Calculated properties

When a neutral H interstitial in Ag2TeS (Cmc21) (32-atom cell) is calculated with r2SCAN+D4, the density of states N(E) averaged over approximately EF ± 0.4 eV is 0.169 states/eV per atom. We ran r²SCAN on a neutral vacant Zn site (Va_Zn) (5-fold site) in Ca-Zn-Ga-Sn compound Ca₂Zn₃Ga₄Sn (#115) (30-atom simulation cell, with respect to the elemental phases) and found that its energy of formation is 1.06 eV.